Simulation summary

Within HSE06, gallium(III) telluride (P6₁, no. 169) is found to have a calculated direct gap Eg,dir of 1.445 eV. InBAl₂N₄ (P3m1, no. 156) was studied in HSE03, where its calculated direct gap Eg,dir equals 2.023 eV. In₄GeBi₂Te (I-42m, no. 121) (constrained to the In₄GeSb₂Te lattice) was studied in B1WC (remark: doubtful: the run may have ended in a false, metastable or unconverged electronic or spin state), where its calculated direct gap Eg,dir equals 0.282 eV. Within HSE06+D3, ZnSnO₂ (zinc tin oxide) (Imma, no. 74) is found to have a calculated direct gap Eg,dir of 2.627 eV. Within r2SCAN, In₃GaPAs₃ (P3m1, no. 156) (ε_biax = +0.75% in the (0001) plane) is found to have a calculated direct gap Eg,dir of 0.160 eV. Within HSE06, Cd₂Be₅S₇ (cadmium beryllium sulfide) (R3m, no. 160) is found to have a calculated direct gap Eg,dir of 2.611 eV. C₃H₂₀Cl₂N₂O₅Pt (P-1, no. 2) (P = 1 GPa) was studied in rVV10, where its calculated direct gap Eg,dir equals 1.816 eV. Cu₃AgCd₂Si₂S₈ (C2, no. 5) was studied in r²SCANh, where its calculated direct gap Eg,dir equals 2.038 eV. Within GW (G0W0@r²SCAN), In3GaSe4 (R3m) is found to have a calculated direct gap Eg,dir of 1.372 eV. C6H5IN2 (P-1) (at 4 GPa) was studied in HSE06+D3, where its calculated direct gap Eg,dir equals 2.168 eV. Within HSE06@PBE, Cs2Te3 (Cmc21) (+2% uniaxial strain along [100]) is found to have a calculated direct gap Eg,dir of 1.131 eV. MgPbP2 (I-42d) was studied in r²SCANh, where its calculated direct gap Eg,dir equals 1.229 eV and its optical transition energy (median) equals 3.851 eV.